Simulation summary

Rb2KTiCl6 (rubidium potassium titanium chloride) (space group Immm, no. 71) was studied in r2SCAN+U+rVV10 shifted to the HSE06 gap, where its refractive index at 589 nm (along a) equals 1.70, its refractive index at 589 nm (along b) equals 1.69 and its refractive index at 589 nm (along c) equals 1.68.
Within r2SCAN shifted to the HSE06 gap, gold oxychloride (AuOCl) (space group R-3, no. 148) is found to have a refractive index at 589 nm (across c) of 2.47 and a refractive index at 589 nm (along c) of 2.73.